We ran DFT-r2SCAN on HfO2 in the polar orthorhombic Pca2_1 phase ((101) orientation, -1% biaxial strain, uniform P reversal, polar ↔ spacer layer exchange) (remark: the same calculation in r2SCAN+rVV10 missed its lab check; real films switch at far lower fields) and found that its intrinsic coercive field from the path's steepest slope (forward) is 11.8 MV/cm and its intrinsic coercive field from the path's steepest slope (backward) is 12.0 MV/cm. When polar orthorhombic (Pca21) Hf0.5Zr0.5O2 with Gd on 6.25% of the cation sites and compensating vacancies on 1.56% of the O sites ((111) film at +3% biaxial strain, one quasi-random Hf15Zr15Gd2O63 cell, uniform polarization reversal through the tetragonal structure) is calculated with DFT (LDA) (remark: the same calculation in r2SCAN+rVV10 missed its lab check; real films switch at far lower fields), the intrinsic coercive field from the path's steepest slope (forward) is 11.3 MV/cm and the intrinsic coercive field from the path's steepest slope (backward) is 3.6 MV/cm.